Calculated properties

## NbPtGe (P2_1/m)
MS0 results
density of states within about 0.4 eV of the Fermi level: 0.474 states/eV per atom

## Nb5Pd4Au (P4/mmm)
PBEsol results
remark: without LO-TO splitting
highest zone-center phonon frequency: 213 cm-1